DFT results

According to rev-vdW-DF2 on r2SCAN+rVV10 geometries, one Ne atom in AlN with an amorphous structure (lowest-energy site in one cell, centered 2.47 Å from the nearest atom of the pristine glass, shortest contact Ne–Al 2.52 Å) (remark: not checked against measurements; a learned potential made the glass) has a solution energy (relative to the free gas, negative if bound) of 0.58 eV.
According to transition-state theory on RPBE//r2SCAN+rVV10, the reaction O-Zr(C5H5)(NMe2)2* + O3 → O-Zr(NMe2)2(C5H5O3)* (oxidant's insertion; following O-H* + ZrCp(NMe2)3 → O-Zr(C5H5)(NMe2)2* + HNMe2; the grafted Zr is bonded to two O of the surface) on hydroxylated ZrO2 (monoclinic) (-111), 4.5 bridging OH/nm^2 (lateral cell area of 1.33 nm²) (remark: not checked against measurements; a higher saddle may lie on the way; an electron probably moves on adsorption; one determinant describes ozone poorly; the surface has already gained unpaired spins) has a lg(k/s⁻¹), adsorbed state → TS, at 100 °C of 3.6, a lg(k/s⁻¹), adsorbed state → TS, at 200 °C of 5.7, a lg(k/s⁻¹), adsorbed state → TS, at 300 °C of 7.1 and a lg(k/s⁻¹), adsorbed state → TS, at 400 °C of 8.0.
At the one-shot HSE06 on r2SCAN+rVV10 orbitals and geometries level, a Pbcn Hf0.5Zr0.5O2 (010) slab in vacuum (4 cation layers) (indices based on a 4.9 × 5.7 × 5.2 Å unit cell, layered Hf/Zr ordering, bare surfaces) (remark: not checked against measurements) shows an E_surf (mean of both faces) of 1.3 J m⁻², an E − E(bulk monoclinic P21/c) of 604.3 meV per cation and an energy of the parent bulk crystal relative to the bulk monoclinic (P21/c) phase of 82.2 meV per cation.
According to ωB97M-V//ωB97X-D3(BJ), the gas-phase dissociative electron attachment e⁻ + BFBr2 → BBr2⁻ + F (remark: not checked against measurements) has a thermochemical threshold at 0 K of 5.42 eV.
At the r2SCAN+rVV10 level, monoclinic (P21/c) HfO2 with Al on 6.25% of the cation sites and Ta on 6.25% of the cation sites (clamped to the polar phase's (001) plane at -2% biaxial strain, in its own lowest orientation, one quasi-random Hf28Al2Ta2O64 cell) shows an effective coordination number around Al of 5.5, an average bond length of Al of 1.936 Å, an effective coordination number around Hf of 6.6, an average bond length of Hf of 2.105 Å, an effective coordination number around Ta of 6.6 and an average bond length of Ta of 2.027 Å.
According to a mean-field microkinetic model on rev-vdW-DF2 (worse than guessing on published processes), thermal ALD of RuSi on Ru/Si-terminated CsCl-type RuSi(110) from RuF5, then SiHCl3, then H2 (doses: 10 Pa for 2 s then 100 Pa for 10 s then 100 Pa for 10 s, with 5 s purges) (remark: this model missed its lab check; some by-products' volatility is assumed; saturation is unsure, as dense layers rebuild the surface; by-products leave only because the model's crowding weakens their binding; the window has gaps; a dose's limit may be the assumed depth at some temperatures) has an ALD window lower temperature limit, 50–400 °C scan of 150 °C and a highest temperature of the ALD window, scanned from 50 to 400 °C of 400 °C.
According to r²SCAN, diffusion of the Co vacancy along the coincidence interface of Si-terminated CoSi2(111) with N-terminated WC-type TaN(0001) (matched at 7:12 surface cells, rotated by 10.9°, TaN strained by -2.2% and -2.2%) (remark: this method missed its lab check; an idealized interface; a lower structure may exist; the clean interface may be only metastable) has a defect segregation energy with respect to bulk CoSi2 (negative = bound) of -1.28 eV.
According to RPBE//rev-vdW-DF2, the reaction MoH2Cp2* → MoHCp2* + H* on Mo/N-terminated β-Mo2N(001) (remark: it probably has a faster way to split) has an activation energy (E_a) relative to the adsorbed reactant state of 0.52 eV and a saddle-point energy with respect to the gaseous reactant of -0.79 eV.
According to ωB97M-V//PBE0-D3(BJ), the gas-phase reaction SnEt2 → SnHEt + C2H4 (remark: not checked against measurements) has a reaction enthalpy at 298 K of 107.2 kJ mol⁻¹, a Gibbs free energy of reaction at 298 K and 1 bar of 62 kJ mol⁻¹, a Gibbs free energy of reaction at 500 K and 1 bar of 29 kJ mol⁻¹ and a Gibbs free energy of reaction at 700 K and 1 bar of -4 kJ mol⁻¹.
According to rev-vdW-DF2//r2SCAN+rVV10, the reaction Mo(CO)3(cht·H)* + H2 → Mo(CO)2(cht·H)(H2)* + CO on amorphous SiO2 with 4.1 OH per nm², carrying the product of O-H* + Mo(cht)(CO)3 → O-Mo(CO)3(cht·H)* (slab cell with a surface area of 1.45 nm²) (remark: not checked against measurements; from a constrained structure, not a true saddle; one patch of a glass that a learned potential made; the slab has a lower form) has a ΔE‡ (from the adsorbed state) of 1.21 eV and an energy of the transition state with respect to the separated reactants of 1.07 eV.
According to LAK ΔSCF on r2SCAN geometries, an In atom (with a share of the trapped electrons; neighbours O at 2.11, 2.14 and 2.15 Å; nearest metal Zn at 2.52 Å; 3.75 Å from the defect) at interstitial H (charge -1; as a hydroxyl; nearest metals Ga at 2.7 Å, Zn at 2.7 Å, In at 2.9 Å, In at 2.9 Å and In at 3.1 Å) in amorphous InGaZnO_x (In/Ga/Zn molar ratio 2/2/1) (remark: not checked against measurements; a learned potential made the glass; metals trap two of the electrons, and in HSE06 such forms are almost never as stable as charge +1; without the cell's charged background, about 0.2 eV higher per unit of positive charge) has an indium 3d core-level binding energy minus its mean value in the film without defects of -0.43 eV.
At the RPBE//rev-vdW-DF2 level, SiH2CH2CHCH2(ads) on NiSi2(111) with Si termination (remark: the same calculation in rev-vdW-DF2 missed its lab check) shows a formation energy w.r.t. CH4(g) + SiH4(g) + H2(g) of 2.92 eV.
According to r²SCAN, self-trapped holes (a peroxide at charge +2) in amorphous In-Ga-Zn oxide (In:Ga:Zn = 2:1:2) (on atoms within a few Å of an O site at the top of the valence band, originally bonded to Zn at 1.98 Å, In at 2.13 Å, In at 2.14 Å, Fermi level at the conduction band minimum, against the perfect film) (remark: a learned potential made the glass; not checked against measurements, and a related check on crystals missed; one site in one model) has a defect formation energy E^f[X^q] for q = +2 of 1.80 eV.
At the RPBE level, a regular Si-O bond near the interface of Si4O5N2 on Si(001) (0.7 Å into the Si from interface 1, total charge 0, reaction: Si-O + H2 → Si-H + H-O) (remark: one path at one site in one model; not checked against measurements) shows a forward activation energy of 1.08 eV, a reverse barrier of 1.07 eV and an energy of the final state relative to the initial state of 0.02 eV.
According to LDA on r2SCAN geometries, the antiphase boundary on (110) in indium phosphide (F-43m, #216) (electron-doped to 2×10²⁰ free carriers/cm³, after lateral sliding from ideal registry) (remark: not checked against measurements) has a planar fault energy of 372 mJ/m².
At the RPBE//rev-vdW-DF2 level, cyclo-CH(O)CH2CH2CHCHCH adsorbed on Ru(10-11) (remark: the same calculation in rev-vdW-DF2 missed its lab check) shows a formation energy w.r.t. H2O(g) + CH4(g) + H2(g) of 6.79 eV.
According to scalar-relativistic r2SCAN, the K + Pb system (two neutral atoms in free space) (lowest-lying state found, unrestricted orbitals) has a N↑ − N↓ at 2.2 Å separation of 3, a N↑ − N↓ at 2.4 Å separation of 3, a N↑ − N↓ at 2.6 Å separation of 3 and a N↑ − N↓ at 2.8 Å separation of 3.
According to optB88-vdW//rev-vdW-DF2, the carbon-depositing step CCCCC* → CCCC* + C* on the (111) face of iridium (remark: not checked against measurements) has a surface reaction energy ΔE, each adsorbate in its own cell of -0.03 eV.
According to r2SCAN-D4/SMD//B3LYP-D4, HCl attack on an In(OH)2(H2O)-PH2 cluster representing InP with In–P bond rupture in aqueous medium (3 extra explicit H2O, [preassociated etchant] = 1 M, via initial coordination of the entering group to the metal) (remark: this method missed its lab check; the change with temperature is unreliable; the metal has fewer neighbors than in many solids, so may react far more easily than its film; the metal may hold too few waters; ωB97M-V's barriers on metals are below measured ones) has a decadic logarithm of the Eyring–Polanyi rate per bond in s⁻¹ at 80 °C with the pre-formed etchant complex at 1 mol dm⁻³ of 1.2.
At the transition-state theory on rev-vdW-DF2//r2SCAN+rVV10 level, the reaction Ru(tmm)(CO)3 → Ru(tmm)(CO)2* + CO* (Ru(tmm)(CO)3 = tricarbonyl(trimethylenemethane)ruthenium) at a full inhibitor layer of bis(dimethylamino)dimethylsilane (bound by SiMe2(NMe2)2 → SiC6H17N2* + ½ H2; 1.2 per nm²) on bare Pt(111) surface (1.67 nm² periodic slab, gas held at 10 Pa) (remark: not checked against measurements; with estimated vibrations) shows a log10 of the site-normalized net reaction rate in s⁻¹ at 150 °C, with competing channels neglected of 4.2, a log10 of the site-normalized net reaction rate in s⁻¹ at 250 °C, with competing channels neglected of 4.2 and a log10 of the site-normalized net reaction rate in s⁻¹ at 350 °C, with competing channels neglected of 4.1.
At the r2SCAN+rVV10 level, a single V adatom on suspended graphene with a Stone–Wales (55-77) defect (adsorbed state, relaxed) (remark: this method missed its lab check) shows an out-of-plane distance from the centre plane of the sheet of 1.67 Å.
According to optB88-vdW//r2SCAN+rVV10, the reaction Hf(NMe2)4 → C8H23HfN4* + H* (by C-H scission; Hf(NMe2)4 = tetrakis(dimethylamido)hafnium) at a full inhibitor layer of butanal (bound by butanal → C4H7O* + H*; 3.8 per nm²) on bare C54-TiSi2(001) (1.57 nm² cell) (remark: not checked against measurements; an unconfirmed saddle; the inhibitors move aside, over an unknown barrier; the slab has a lower form) has an energy of the transition state with respect to the separated reactants of -0.25 eV, a ΔE‡ (from the adsorbed state) of 1.05 eV and an inhibitor-induced shift in transition-state energy (inhibited minus uninhibited surface, each at its best site) of 2.06 eV.
At the ωB97M-V/SMD//B3LYP-D4 with no outer waters level, aqueous [RuO(HO2)(O2)(OH)(H2O)] (trigonal bipyramidal, triplet, ligand bound by 2 O, protonated at O; ligand, in any protonation state: peroxide) (remark: a ligand is largely a radical, so the oxidation state is only formal) shows a Ru IAO atomic charge of 1.63 e, an IAO charge on the O2 ligand of -0.57 e, an IAO charge on the HO2 ligand of -0.35 e, a net charge on the oxo O atom from IAO population analysis of -0.50 e, a partial charge on the hydroxide ligand from intrinsic atomic orbital analysis of -0.37 e and an IAO fragment charge of coordinated H2O of 0.17 e.
At the HSE level, B on Se's site in free-standing monolayer 2H-WSe2 shows a charge state with the lowest formation energy at midgap E_F of -1 e, an upper limit of the stable charge-state range of 0.00 e and a lower limit of the stable charge-state range of -1 e.
At the ωB97M-V//PBE0-D3(BJ) level, the gas-phase reaction AlH2(SMe) → AlH + MeSH (remark: not checked against measurements) shows a reaction enthalpy at 298 K of 217.1 kJ mol⁻¹, a Gibbs free energy of reaction at 298 K and 1 bar of 177 kJ mol⁻¹, a Gibbs free energy of reaction at 500 K and 1 bar of 150 kJ mol⁻¹ and a Gibbs free energy of reaction at 700 K and 1 bar of 124 kJ mol⁻¹.
According to a mean-field microkinetic model on RPBE//rev-vdW-DF2 (worse than guessing on published processes), thermal ALD of Al3Ta on Al-terminated Al3Ta(110) from Ta(N(CH3)2)5, then Al(N(CH3)2)3, then H2 (doses: 10 Pa for 2 s then 100 Pa for 10 s then 100 Pa for 10 s, with 5 s purges) (remark: this model missed its lab check; the model has no sink for the precursor's carbon, so any that stays limits growth; no growth of Al3Ta; that may be false, as this functional puts deposition too far uphill) has a net Al GPC at 200 °C of 0.00 atoms/nm² and a net Ta GPC at 200 °C of 0.00 atoms/nm².
At the r2SCAN+rVV10 level, the reaction PH* → P* + H* (decomposition of an adsorbed fragment; the group's H moves to a surface Ge atom that is two bonds from its site) bridging the two atoms of one dimer (Ge and Ge) on otherwise clean Si(001)-2×1, with its top layer of Ge (2.36 nm² cell) (remark: not checked against measurements) shows an energy change of the reaction of 0.38 eV.
At the LDA level, zinc blende Al0.75Sc0.25N doped with Hf on 6.25% of cation sites, charge-compensated by cation vacancies on 2.08% of cation sites (stress-free, Al32Sc12Hf3N48 SQS supercell, one configuration) (remark: not checked against measurements) shows a unit-cell parameter a of 4.499 Å.
According to rev-vdW-DF2, substitutional Cl at a lattice site 4.5 Å below the stepped Rh(211) surface has a z(Cl) − z(top atoms of clean surface) of -4.06 Å, a deviation of the chlorine atom from the regular lattice position of 0.51 Å, a shortest d(Cl–Rh) of 2.36 Å, a Cl Bader charge of -0.34 e and a greatest distance moved by a host atom of 0.09 Å.
According to r²SCAN, an O atom (bonded to 2 In, 1 Ga and 1 Zn; 2.73 Å from the defect) at interstitial H (charge -1; as a hydroxyl; nearest metals Zn at 2.1 Å, Ga at 2.4 Å, In at 2.5 Å, Zn at 2.6 Å and Zn at 2.7 Å) in glassy InGaZnO4 (remark: not checked against measurements; a learned potential made the glass; metals trap two of the electrons, and in HSE06 such forms are almost never as stable as charge +1; includes a lasting rearrangement of the glass; without the cell's charged background, about 0.2 eV higher per unit of positive charge; with the core hole its sign may differ) has an initial-state O 1s core-level binding energy shift relative to the O average in the defect-free film of 0.44 eV and an initial-state oxygen 1s core-electron binding energy minus that of the same atom without the defect of 0.32 eV.
According to r2SCAN ΔSCF, an O atom (of a hydroxyl; neighbours Zn at 1.97 Å (which has 4 O), Zn at 2.07 Å (4 O), Zn at 2.15 Å (4 O); H at 1.006 Å; 1.01 Å from the defect) at interstitial H (charge +1; as a hydroxyl; nearest metals Zn at 2.4 Å, Zn at 2.5 Å, Zn at 2.6 Å, In at 2.7 Å and Zn at 2.8 Å) in amorphous oxide of In and Zn in the atomic ratio 1:3 (remark: a learned potential made the glass; includes a lasting rearrangement of the glass; without the cell's charged background, about 0.2 eV higher per unit of positive charge) has an oxygen 1s core-level binding energy minus its mean value in the film without defects of 1.54 eV.
At the PBEsol ΔSCF on r2SCAN+rVV10 geometries level, a C atom (bonded to 2 O, and to O of the surface) of intact adsorbed CO2 on bare (100) face of MgO (adsorbate coverage of 0.71 per nm²) (remark: less sure, as electrons probably drifted into a level that the hole pulls down) shows a BE(C 1s) relative to E_vac of the surface prior to adsorption (single-line experimental calibration) of 293.66 eV.